With PET-OMAD-S (machine-learned potential), we obtain for CsPbI2Br perovskite (No. 123) a ΔE (vs. Pmmm phase) of -11.53 meV/atom.
Calculations on hexagonal MnCo3 (No. 194) with MEAM (force field) yield a ΔE (vs. Pmmm phase) of -19.27 meV/atom.
Calculations on tetragonal ordered PbS0.5Se0.5 (No. 123) with RPBE (remark: doubtful: it includes the strain energy of another functional's geometry) yield a ΔE (vs. Pmmm phase) of 2.31 meV/atom.